Calculated properties

r2SCAN+rVV10 run on fluorine-terminated diamond(100) (2×1), a single F on every dimer atom, etch step (*C)2CF2 + H(g) → (*C)CHF2 + *C• (H• breaking the C-C back bond; once the site has reacted with 1 F2), 1.01 nm² supercell finished: length of the C–H bond formed in the reaction, in the product geometry = 1.07 Å